When TlY2Te6 (space group I4/mmm) is calculated with r²SCAN+rVV10, the volume is 32 Å³/atom.
When KBC4N4 (space group I41/a) is calculated with r2SCAN meta-GGA, the calculated bandgap is 6.7 eV.
We ran HSE06 hybrid DFT on Cu2MoTe4 (space group I-42m) and found that its calculated bandgap is 0.8 eV.
When NaLiCdO2 (space group P3m1) is calculated with DD-r²SCANH with spin-orbit coupling, the calculated bandgap is 3.5 eV.
We ran r²SCAN+D4 on Ta2Te (space group P4/mmm) and found that its ρ × λ (worst-case axis) is 211.4 10⁻¹⁶ Ω m² and its in-plane averaged ωp is 4.09 eV.
We ran r²SCAN+rVV10 on rock-salt scandium(III) nitride (space group Fm-3m) and found that its calculated Kane parameter Ep for the transition across the lowest direct bandgap is 4.28 eV.
We ran HSE06 hybrid DFT on InGaO3 (space group Pna21) and found that its calculated minimum direct energy gap is 3.38 eV, its density ρ is 6.49 g/cm3 and its signed distance to the hull of all other phases (positive above) is 44 meV/atom. Measurements on InGaO3 (β-Ga2O3 type, C2/m) find a band gap of 3.3 eV (approximate).
We ran r²SCAN+rVV10 on K3SbTe3 (space group P213) and found that its dn_avg/dP is 97.93 10⁻³ per GPa, its maximum stress-optic coefficient is 52.06 per TPa, its maximum M2 (longitudinal acoustic mode) is 226.86 10⁻¹⁵ s³/kg and its Brillouin figure (n⁷p²/ρv)_max is 1314 10⁻⁹ m² s/kg.
We ran r²SCAN, of the electrons alone, at long wavelengths on NaLi4I5 (space group Cmc21) and found that its birefringence Δn is 0.016 and its refraction index is 1.721.
When tetragonal potassium trifluorocuprate(II) (space group I4/mcm) is calculated with r²SCAN+rVV10, the density ρ is 4.08 g/cm3, the signed distance to the hull of all other phases (positive above) is -36 meV/atom and the cohesion energy is 3.97 eV atom⁻¹.
When Ba2Sr3Zn7 (space group P-62m) is calculated with r²SCAN, from the optical spectrum, the plasma frequency of the Drude term is 2.59 eV.
When Ba3SrIr2 (space group P-3m1) is calculated with r2SCAN meta-GGA, the ΔEf is -0.1 eV atom⁻¹.
We ran r²SCAN+D4 on CuScCl4 (space group P2/c) and found that its density ρ is 3.01 g/cm3.
We ran r²SCAN+rVV10 on KH2AsO4 (space group Fdd2) and found that its density ρ is 2.95 g/cm3, its signed distance to the hull of all other phases (positive above) is -27 meV/atom and its cohesion energy is 4.01 eV atom⁻¹. Experiment gives KH2AsO4 (I-42d) a density of 2.87 g/cm³ (single crystal).
When Li2Zn2Mo3N6 (space group P3m1) (temperature: 300) is calculated with r2SCAN meta-GGA, the c-axis phonon thermal conductivity κph at room temperature (Boltzmann transport equation, r²SCAN meta-GGA) is 1.10 W/mK.
We ran r²SCAN+rVV10 on Pa2SnO6 (space group P-31m) and found that its density ρ is 7.67 g/cm3 and its cohesion energy is 6.92 eV atom⁻¹.
We ran HSE06 hybrid DFT on LuThO3I (space group P4/nmm) and found that its calculated minimum direct energy gap is 4.66 eV.
When LiGa2Al (space group P4/mmm) is calculated with r2SCAN meta-GGA, the density ρ is 4.58 g/cm3, the signed distance to the hull of all other phases (positive above) is 65 meV/atom, the cohesion energy is 2.86 eV atom⁻¹ and the D(EF) is 0.28 per eV per atom.
When Mg3ZnO4 (space group Pm-3m) (carriers: electrons) is calculated with PBEsol, with the gap widened to HSE06's, the ε∞ (scissor-corrected to the HSE06 gap) is 3.3 and the static dielectric constant ε0 with a scissor correction to the HSE06 gap is 12.9.
When potassium tetrahydridoborate (space group P63mc) is calculated with r²SCAN, of the electrons alone, at long wavelengths, the refraction index is 1.443 and the birefringence Δn is 0.016. In experiments on KBH4 (cubic, Fm-3m), the refractive index is 1.494 (at 589 nm, 298 K).
We ran r²SCAN+rVV10 on Hg3ZrTe2Br6 (space group C2/m) (no spin) and found that its ΔEf is -0.9 eV atom⁻¹.
When In3NbTe4 (space group I-43m) is calculated with r²SCAN with spin-orbit coupling, the single-axis share of the spin texture at the conduction band minimum in r²SCAN is 100 %, the CBM spin splitting (r2SCAN) is 46 meV, the r²SCAN VB-edge uniaxial spin fraction is 100 %, the r2SCAN spin splitting at the valence band maximum is 18 meV and the r2SCAN k-linear spin-splitting coefficient at the CBM is 0.65 eV Å.
When CaPd2Be2 (space group I4/mmm) is calculated with r²SCAN, from the optical spectrum, the plasma frequency of the Drude term is 5.31 eV.
When K2SrTa2O7 (space group I4/mmm) is calculated with a calculation of effective masses (r²SCAN on HSE06's structure, without spin-orbit coupling) (remark: or more), the electron effective mass in the heaviest direction is 50 m0.